DFT results

Compound, Theory, Remark, Result
(212) twin boundary in m-HfO2, hybrid DFT (HSE06), not checked against measurements, GBE (grain boundary energy) 1.514 J m⁻²
asymmetric 59° (-9 3 4)/(7 -1 -16) GB in C11b-WSi2, DFT-PBEsol, not checked against measurements; a lower structure may exist, grain boundary energy (γ_gb) 2.4 J m⁻²
Σ3 (112)[1-10] symmetric tilt grain boundary in L12 Al3Sc, DFT-PBEsol, not checked against measurements, GBE (grain boundary energy) 0.891 J m⁻²
Σ89 (850)[001] symmetric tilt grain boundary in fcc Cu, DFT-PBEsol, the same calculation in r2SCAN missed its lab check, GBE (grain boundary energy) 0.951 J m⁻²
β-Sn (103)[010] symmetric tilt grain boundary, DFT-PBEsol, the same calculation in r2SCAN missed its lab check; may depend on the cell's size; sensitive to the k-points, GBE (grain boundary energy) 0.268 J m⁻²
(32-52) TB in h.c.p. Hf, RPBE, the same calculation in r2SCAN missed its lab check; a lower structure may exist; may depend on the cell's size; the boundary is a wide layer, GBE (grain boundary energy) 0.859 J m⁻²
asymmetric 21.8° grain boundary (1 -5 3)/(1 -17 5) (Σ21) in fluorite NiSi2, DFT-PBEsol, not checked against measurements, grain boundary energy (γ_gb) 1.02 J m⁻²
Σ9 (221)[1-10] symmetric tilt grain boundary in CsCl-type NiAl, RPBE, not checked against measurements; a lower structure may exist, GBE (grain boundary energy) 0.981 J m⁻²